First-principles data

Pd3GeSi2 (P4/mmm) | PET-MAD-S 1.6 (machine-learned potential) (remark: without LO-TO splitting) | highest zone-center phonon frequency 317 cm⁻¹
BaCaIrGa (R3m) | GGA-PBEsol (remark: without LO-TO splitting) | highest zone-center phonon frequency 222 cm⁻¹